{"formula": "Ir3Ru", "sg": "#139", "xc": "HSE12", "calculated band gap [eV]": 0.0}
{"formula": "AlAgSe2", "sg": "#115", "xc": "r²SCAN", "calculated band gap [eV]": 1.3, "experimental value": "AlAgSe2 (chalcopyrite, I-42d): band gap = 2.55 eV"}